Computed values

an isolated pair of neutral Si and Sn atoms, lowest electronic state found, head-on collision, by centre-of-mass energy by scalar-relativistic Hartree-Fock (remark: not checked against measurements) -> apsis of the collision at 1 eV 2.000 Å, apsis of the collision at 3 eV 1.868 Å, apsis of the collision at 10 eV 1.616 Å, apsis of the collision at 30 eV 1.332 Å, apsis of the collision at 100 eV 1.029 Å, apsis of the collision at 300 eV 0.794 Å
phosphorus–iron neutral-atom pair in isolation, lowest-energy electronic solution found, head-on encounter, energy as E_CM by scalar-relativistic LDA (remark: not checked against measurements) -> apsis of the collision at 1000 eV 0.4584 Å, apsis of the collision at 3000 eV 0.3042 Å
nitrogen–phosphorus neutral-atom pair in isolation, lowest-energy electronic solution found, head-on encounter, energy as E_CM by scalar-relativistic LDA (remark: not checked against measurements) -> apsis of the collision at 1 eV 1.131 Å, apsis of the collision at 3 eV 1.104 Å, apsis of the collision at 10 eV 1.035 Å, apsis of the collision at 30 eV 0.917 Å, apsis of the collision at 100 eV 0.716 Å, apsis of the collision at 300 eV 0.4908 Å
calcium–iron neutral-atom pair in isolation, lowest-energy electronic solution found, head-on encounter, energy as E_CM by scalar-relativistic ωB97M-V (remark: not checked against measurements) -> apsis of the collision at 1000 eV 0.4988 Å, apsis of the collision at 3000 eV 0.333 Å
an isolated pair of neutral Ar and Hf atoms, lowest electronic state found, head-on collision, by centre-of-mass energy by scalar-relativistic r2SCAN (remark: not checked against measurements; lacks spin-orbit coupling, which matters here) -> apsis of the collision at 1 eV 2.331 Å, apsis of the collision at 3 eV 2.007 Å, apsis of the collision at 10 eV 1.687 Å, apsis of the collision at 30 eV 1.392 Å, apsis of the collision at 100 eV 1.083 Å
an isolated pair of neutral Li and F atoms, lowest electronic state found, head-on collision, by centre-of-mass energy by scalar-relativistic LDA (remark: not checked against measurements) -> apsis of the collision at 1000 eV 0.164 Å, apsis of the collision at 3000 eV 0.0810 Å
lithium–selenium neutral-atom pair in isolation, lowest-energy electronic solution found, head-on encounter, energy as E_CM by scalar-relativistic CCSD(T) (remark: not checked against measurements) -> apsis of the collision at 1000 eV 0.2793 Å, apsis of the collision at 3000 eV 0.1656 Å
cobalt–krypton neutral-atom pair in isolation, lowest-energy electronic solution found, head-on encounter, energy as E_CM by scalar-relativistic LDA (remark: not checked against measurements) -> apsis of the collision at 1 eV 1.866 Å, apsis of the collision at 3 eV 1.703 Å, apsis of the collision at 10 eV 1.492 Å, apsis of the collision at 30 eV 1.266 Å, apsis of the collision at 100 eV 1.009 Å, apsis of the collision at 300 eV 0.797 Å
an isolated pair of neutral Ne and Br atoms, lowest electronic state found, head-on collision, by centre-of-mass energy by scalar-relativistic MP2 (remark: not checked against measurements) -> apsis of the collision at 1 eV 2.089 Å, apsis of the collision at 3 eV 1.793 Å, apsis of the collision at 10 eV 1.454 Å, apsis of the collision at 30 eV 1.148 Å, apsis of the collision at 100 eV 0.879 Å, apsis of the collision at 300 eV 0.667 Å
helium–yttrium neutral-atom pair in isolation, lowest-energy electronic solution found, head-on encounter, energy as E_CM by scalar-relativistic PBE0 (remark: not checked against measurements) -> apsis of the collision at 1 eV 1.807 Å, apsis of the collision at 3 eV 1.515 Å, apsis of the collision at 10 eV 1.216 Å, apsis of the collision at 30 eV 0.931 Å, apsis of the collision at 100 eV 0.645 Å, apsis of the collision at 300 eV 0.4388 Å
an isolated pair of neutral Ne and Pb atoms, lowest electronic state found, head-on collision, by centre-of-mass energy by scalar-relativistic PBE0 (remark: not checked against measurements) -> apsis of the collision at 300 eV 0.769 Å, apsis of the collision at 1000 eV 0.540 Å, apsis of the collision at 3000 eV 0.3687 Å
zirconium–thallium neutral-atom pair in isolation, lowest-energy electronic solution found, head-on encounter, energy as E_CM by scalar-relativistic r2SCAN (remark: not checked against measurements; r2SCAN's free Zr atom has a configuration that isn't the lowest in CCSD(T); lacks spin-orbit coupling, which matters here) -> apsis of the collision at 1 eV 2.204 Å, apsis of the collision at 3 eV 2.074 Å, apsis of the collision at 10 eV 1.831 Å, apsis of the collision at 30 eV 1.557 Å, apsis of the collision at 100 eV 1.245 Å
an isolated pair of neutral Cl and K atoms, lowest electronic state found, head-on collision, by centre-of-mass energy by scalar-relativistic PBE0 (remark: not checked against measurements) -> apsis of the collision at 1 eV 1.846 Å, apsis of the collision at 3 eV 1.761 Å, apsis of the collision at 10 eV 1.568 Å, apsis of the collision at 30 eV 1.277 Å, apsis of the collision at 100 eV 0.967 Å, apsis of the collision at 300 eV 0.710 Å
gallium–tellurium neutral-atom pair in isolation, lowest-energy electronic solution found, head-on encounter, energy as E_CM by scalar-relativistic CCSD(T) (remark: not checked against measurements) -> apsis of the collision at 1 eV 1.867 Å, apsis of the collision at 3 eV 1.785 Å, apsis of the collision at 10 eV 1.614 Å, apsis of the collision at 30 eV 1.391 Å, apsis of the collision at 100 eV 1.120 Å, apsis of the collision at 300 eV 0.890 Å
helium–antimony neutral-atom pair in isolation, lowest-energy electronic solution found, head-on encounter, energy as E_CM by scalar-relativistic r2SCAN (remark: not checked against measurements) -> apsis of the collision at 1 eV 2.132 Å, apsis of the collision at 3 eV 1.611 Å, apsis of the collision at 10 eV 1.210 Å, apsis of the collision at 30 eV 0.948 Å, apsis of the collision at 100 eV 0.681 Å, apsis of the collision at 300 eV 0.4612 Å
magnesium–phosphorus neutral-atom pair in isolation, lowest-energy electronic solution found, head-on encounter, energy as E_CM by scalar-relativistic ωB97M-V (remark: not checked against measurements) -> apsis of the collision at 1 eV 1.899 Å, apsis of the collision at 3 eV 1.735 Å, apsis of the collision at 10 eV 1.465 Å, apsis of the collision at 30 eV 1.134 Å, apsis of the collision at 100 eV 0.817 Å, apsis of the collision at 300 eV 0.597 Å
zirconium–molybdenum neutral-atom pair in isolation, lowest-energy electronic solution found, head-on encounter, energy as E_CM by scalar-relativistic r2SCAN (remark: not checked against measurements; r2SCAN's free Zr atom has a configuration that isn't the lowest in CCSD(T)) -> apsis of the collision at 1 eV 1.700 Å, apsis of the collision at 3 eV 1.641 Å, apsis of the collision at 10 eV 1.513 Å, apsis of the collision at 30 eV 1.345 Å, apsis of the collision at 100 eV 1.120 Å, apsis of the collision at 300 eV 0.904 Å
an isolated pair of neutral S and Re atoms, lowest electronic state found, head-on collision, by centre-of-mass energy by scalar-relativistic Hartree-Fock (remark: not checked against measurements) -> apsis of the collision at 300 eV 0.822 Å, apsis of the collision at 1000 eV 0.584 Å, apsis of the collision at 3000 eV 0.4123 Å
lanthanum–platinum neutral-atom pair in isolation, lowest-energy electronic solution found, head-on encounter, energy as E_CM by scalar-relativistic LDA (remark: not checked against measurements; lacks spin-orbit coupling, which matters here) -> apsis of the collision at 1 eV 1.740 Å, apsis of the collision at 3 eV 1.704 Å, apsis of the collision at 10 eV 1.612 Å, apsis of the collision at 30 eV 1.459 Å, apsis of the collision at 100 eV 1.236 Å
krypton–tungsten neutral-atom pair in isolation, lowest-energy electronic solution found, head-on encounter, energy as E_CM by scalar-relativistic Hartree-Fock (remark: not checked against measurements) -> apsis of the collision at 300 eV 0.937 Å, apsis of the collision at 1000 eV 0.686 Å, apsis of the collision at 3000 eV 0.507 Å
phosphorus–tin neutral-atom pair in isolation, lowest-energy electronic solution found, head-on encounter, energy as E_CM by scalar-relativistic r2SCAN (remark: not checked against measurements) -> apsis of the collision at 1000 eV 0.561 Å, apsis of the collision at 3000 eV 0.3791 Å
an isolated pair of neutral V and I atoms, lowest electronic state found, head-on collision, by centre-of-mass energy by scalar-relativistic CCSD(T) (remark: not checked against measurements) -> apsis of the collision at 1000 eV 0.616 Å, apsis of the collision at 3000 eV 0.4336 Å
chromium–lutetium neutral-atom pair in isolation, lowest-energy electronic solution found, head-on encounter, energy as E_CM by scalar-relativistic Hartree-Fock (remark: not checked against measurements) -> apsis of the collision at 1000 eV 0.621 Å, apsis of the collision at 3000 eV 0.4475 Å
lithium–strontium neutral-atom pair in isolation, lowest-energy electronic solution found, head-on encounter, energy as E_CM by scalar-relativistic r2SCAN (remark: not checked against measurements) -> apsis of the collision at 1000 eV 0.3024 Å, apsis of the collision at 3000 eV 0.1744 Å
oxygen–rhenium neutral-atom pair in isolation, lowest-energy electronic solution found, head-on encounter, energy as E_CM by scalar-relativistic PBE0 (remark: not checked against measurements; lacks spin-orbit coupling, which matters here) -> apsis of the collision at 1 eV 1.315 Å, apsis of the collision at 3 eV 1.279 Å, apsis of the collision at 10 eV 1.194 Å, apsis of the collision at 30 eV 1.059 Å, apsis of the collision at 100 eV 0.864 Å
antimony–iodine neutral-atom pair in isolation, lowest-energy electronic solution found, head-on encounter, energy as E_CM by scalar-relativistic Hartree-Fock (remark: not checked against measurements) -> apsis of the collision at 1000 eV 0.748 Å, apsis of the collision at 3000 eV 0.535 Å
potassium–osmium neutral-atom pair in isolation, lowest-energy electronic solution found, head-on encounter, energy as E_CM by scalar-relativistic Hartree-Fock (remark: not checked against measurements) -> apsis of the collision at 300 eV 0.848 Å, apsis of the collision at 1000 eV 0.614 Å, apsis of the collision at 3000 eV 0.4342 Å
hydrogen–calcium neutral-atom pair in isolation, lowest-energy electronic solution found, head-on encounter, energy as E_CM by scalar-relativistic Hartree-Fock (remark: not checked against measurements) -> apsis of the collision at 1000 eV 0.1344 Å, apsis of the collision at 3000 eV 0.0637 Å
isolated Xe⁰–Xe⁰ atom pair, lowest-energy electronic solution found, head-on encounter, energy as E_CM by scalar-relativistic PBE0 (remark: the same calculation in r2SCAN missed its lab check on noble gases' repulsion below 80 eV) -> apsis of the collision at 1 eV 2.996 Å, apsis of the collision at 3 eV 2.628 Å, apsis of the collision at 10 eV 2.200 Å, apsis of the collision at 30 eV 1.798 Å, apsis of the collision at 100 eV 1.375 Å, apsis of the collision at 300 eV 1.047 Å
helium–cobalt neutral-atom pair in isolation, lowest-energy electronic solution found, head-on encounter, energy as E_CM by scalar-relativistic Hartree-Fock (remark: not checked against measurements) -> apsis of the collision at 1000 eV 0.2206 Å, apsis of the collision at 3000 eV 0.1199 Å
chlorine–xenon neutral-atom pair in isolation, lowest-energy electronic solution found, head-on encounter, energy as E_CM by scalar-relativistic CCSD(T) (remark: not checked against measurements) -> apsis of the collision at 1 eV 2.358 Å, apsis of the collision at 3 eV 2.099 Å, apsis of the collision at 10 eV 1.781 Å, apsis of the collision at 30 eV 1.475 Å, apsis of the collision at 100 eV 1.157 Å, apsis of the collision at 300 eV 0.859 Å
arsenic–rhenium neutral-atom pair in isolation, lowest-energy electronic solution found, head-on encounter, energy as E_CM by scalar-relativistic LDA (remark: not checked against measurements) -> apsis of the collision at 300 eV 0.899 Å, apsis of the collision at 1000 eV 0.669 Å, apsis of the collision at 3000 eV 0.4958 Å